Simulation summary

YAlN<sub>2</sub> (space group P3m1, No. 156) was studied in WC, where its hole mass (harmonic mean over directions) equals 1.714 m_e. hafnium diselenide (space group I-42d, No. 122) was studied in RPBE (remark: doubtful), where its hole mass (harmonic mean over directions) equals 1.987 m_e. Within DFT (PBEsol), YIn2AlO6 (space group R3) (+1.6% uniaxial strain along [0001]) is found to have a hole mass (harmonic mean over directions) of 1.968 m_e, an energy relative to the unstrained cell of 1.592 meV/atom and a uniaxial stress, positive in tension of 2.957 GPa. ScIn<sub>3</sub>O<sub>6</sub> (space group Cm, No. 8) was studied in DFT (PBEsol), where its hole mass (harmonic mean over directions) equals 2.250 m_e.